Calculated properties

Crystal & Symmetry & System & Functional & Remark & Result \\
\hline
Ga$_{2}$ZnAu$_{2}$La & P$\bar{3}$m1 & - & PBEsol & without LO-TO splitting & top optical phonon 191 cm-1 \\
Ga$_{5}$In$_{3}$P$_{8}$ & Fmm2 & silicon atom occupying a gallium lattice site (site 3 of 4), Si doping level: 20% & LDA & - & calculated widest gap near the Fermi level 0.899 eV; calculated gap between filled and empty levels 0.000 eV \\
diplatinum silicide & P31m & zinc atom occupying a platinum lattice site (11-fold site), substitution level 1/18 & PBEsol & - & density of states within about 0.4 eV of the Fermi level 0.142 states/eV per atom \\
SnMg$_{4}$Sr$_{2}$Ge$_{3}$ & P$\bar{4}$m2 & neutral magnesium vacancy (site 2 of 3), 30-atom supercell & r²SCAN & - & mean outward shift of the defect site's first shell of neighbours 0.022 Å; largest shift of a host atom 0.176 Å \\
Al$_{2}$Ni(1 0 0) surface & I4/mmm & 4.0-Å-thick slab & HSE06 & doubtful: it includes the strain energy of another functional's geometry & surface energy 1.56 J/m2 \\
In$_{2}$SrBa$_{2}$As$_{2}$P$_{2}$ & Cm & - & PBEsol & doubtful: the gap is so narrow that the bands may be inverted & mean electron mass 0.28 m_e \\
AuPd$_{8}$Fe$_{2}$(1 0 0) surface & C2/m & 13.2-Å-thick slab & HSE12 & - & net moment 0.87 μB/atom \\
BiNiAsO$_{5}$ & P$\bar{1}$ & - & r²SCAN & - & calculated widest gap near the Fermi level 2.496 eV; calculated gap between filled and empty levels 2.496 eV \\